Calculated properties

formula, symmetry, system, method, result
ZnSnBi2, I-42d, -1.5% uniaxial strain along [001], HSE06, "energy relative to the unstrained cell 0.897 meV/atom; uniaxial stress, positive in tension -0.545 GPa"
cubic perovskite BaZrO3, -, +1.5% shear strain between [110] and [001], r2SCAN, energy relative to the unstrained cell 0.950 meV/atom; shear stress 1.365 GPa
orthorhombic InVO4, Cmcm, "+1.6% uniaxial strain along [100], other dimensions held", PET-OMat-S+D3(BJ) (machine-learned potential), "energy relative to the unstrained cell 2.110 meV/atom; uniaxial stress, positive in tension 3.068 GPa"
orthorhombic Au5Ag, Cmmm, -0.5% uniaxial strain along [010], PET-OMAD-S (machine-learned potential), "energy relative to the unstrained cell 0.058 meV/atom; uniaxial stress, positive in tension -0.226 GPa"
zircon-type LuPO4, I41/amd, -3% uniaxial strain along [001], PET-OMat-S (machine-learned potential), "energy relative to the unstrained cell 10.61 meV/atom; uniaxial stress, positive in tension -10.08 GPa"
trigonal BaV2PdO8, P-3, +2% biaxial strain in the (11-20) plane, SevenNet-l3i5 (machine-learned potential), "energy relative to the unstrained cell 2.777 meV/atom; mean in-plane stress, positive in tension 1.391 GPa"
stannite Cu2ZnGeSe4, I-42m, +3.6% shear strain between [001] and [100], PBEsol, energy relative to the unstrained cell 3.476 meV/atom; shear stress 1.447 GPa
wolframite-type ScNbO4, -, -2% uniaxial strain along [001], r2SCAN+SOC, "energy relative to the unstrained cell 3.187 meV/atom; uniaxial stress, positive in tension -4.349 GPa"